Within r²SCAN, MgHf2Mn (P4/mmm) is found to have a mean atomic volume of 19 Å3/atom. Within r²SCAN, Y5AuGa4 intermetallic (P4/mmm) is found to have a bulk modulus of 74 GPa.